r2SCAN run on Pt2O3 (space group Cmc21) finished: net moment = 0.00 μB/atom
r2SCAN run on trigonal KTlBiF6 (space group P3) finished: shear modulus = 19 GPa, Young's modulus = 51 GPa
r2SCAN+U+rVV10 run on triclinic Cu9Si12CO32F6 (space group P-1) finished: shear modulus = 27 GPa, Young's modulus = 71 GPa
vdW-DF-cx run on triclinic ordered TlSbSe0.5S1.5 (space group P-1) finished: density = 6.44 g/cm³, energy above competing phases = 26 meV/atom
r2SCAN+rVV10 run on TbInSb2 (space group P3m1) (remark: 4f moments left out) finished: net moment = 0.00 μB/atom
r2SCAN run on tetragonal CaFeC (space group P4_2/nnm) finished: volume = 16.5 Å³/atom
r2SCAN run on Ba3MoOSe4 (space group C2/m) (remark: the magnetic order is undecided) finished: largest atomic moment = 0.22 μB, magnetisation = 0.00 T, size of the spin polarisation at Fermi level = 0.00 %, lead of parallel spins over the best other order = -1 meV per magnetic atom
r2SCAN run on tetragonal Cu4MgO3 (space group P-4m2) finished: net moment = 0.00 μB/atom
r2SCAN run on triclinic Sr3LaScN4 (space group P-1) finished: density = 4.76 g/cm³, energy above competing phases = 36 meV/atom, cohesive energy = 4.78 eV/atom
r2SCAN run on rhombohedral YTiRh2H12 (space group R-3m) finished: energy of formation = -0.20 eV/atom
r2SCANh run on orthorhombic Na2Cu3O4 (space group Pnma) finished: volume = 11.5 Å³/atom
r2SCAN+rVV10 run on Sn (space group P6/mmm) finished: energy of formation = 0.08 eV/atom; vs experiment: Sn (grey, Fd-3m): formation enthalpy = -2.09 kJ/mol, or -0.0217 eV/atom (298 K, relative to white Sn)
r2SCAN run on orthorhombic Cs2NiAs2(0 1 0) surface (space group Pmma), no spin (remark: perhaps lowered by a distortion) finished: surface energy = 0.16 J/m2
r2SCAN+U+rVV10 run on BiCuNi2O6 (space group Pnnm) finished: largest atomic moment = 1.62 μB, magnetisation = 0.00 T, lead of parallel spins over the best other order = -50 meV per magnetic atom
HSE06+D3 run on Ag3CuTeS (space group P21) finished: computed least direct gap = 1.05 eV, computed band gap with spin-orbit coupling = 0.79 eV, density = 8.01 g/cm³, energy above competing phases = 45 meV/atom
r2SCAN run on Mn2PtN (space group I-4m2) finished: largest atomic moment = 3.08 μB, magnetisation = 0.00 T, size of the spin polarisation at Fermi level = 0.00 %, lead of parallel spins over the best other order = -154.6 meV per magnetic atom
HSE06 run on AgInCr4S8 (space group F-43m) finished: computed band gap = 1.29 eV
r2SCAN run on orthorhombic Sr10Ni5O19 (space group Immm) finished: energy of formation = -2.25 eV/atom
HSE06 run on Ba2Zn4Mn2As2Te5 (space group I-4m2) finished: computed least direct gap = 1.40 eV, computed band gap with spin-orbit coupling = 1.29 eV, density = 5.57 g/cm³
r2SCAN+DMFT at 600 K with a fixed double counting run on tetragonal ScTi2VRu8Ge3As (space group P4/mmm), double counting: fixed, bands: r2scan, kelvin: 600 finished: magnetic ions' share of the states at the poorer edge of the gap by DMFT, taken as 0 if there is no gap or a wide band sets it = 0.00 %
r2SCAN+rVV10 run on CuCoIn2Se5 (space group Pc) finished: computed band gap = 0.00 eV
r2SCAN run on Pd5Ag2Si3 (space group Cmc21), no spin finished: energy of formation = -0.38 eV/atom
r2SCAN run on rhombohedral ordered MnGe0.25Si0.75 (space group R3) finished: largest atomic moment = 2.28 μB, magnetisation = 0.98 T, size of the spin polarisation at Fermi level = 51 %, lead of parallel spins over the best other order = 54 meV per magnetic atom
r2SCAN+rVV10 run on orthorhombic AsF (arsenic monofluoride) (space group Cmce) finished: density = 4.47 g/cm³, energy above competing phases = 228 meV/atom, cohesive energy = 3.28 eV/atom